DFT results

| compound | symmetry | theory | C_abs/V of a small sphere in water (400–700 nm) [μm²/μm³] | C_abs/V of a small sphere in water (700–1350 nm) [μm²/μm³] |
|---|---|---|---|---|
| tetragonal Zr2Ni2Bi | P4/mbm | r²SCAN | 12 | 4.2 |
| orthorhombic Sr3ZnIn | Cmcm | r²SCAN | 40 | 6.6 |
| monoclinic TiMoS3 | P2_1/m | r²SCAN | 12 | 8.8 |
| ScPt6Cu | P4/mmm | r²SCAN | 12 | 4.2 |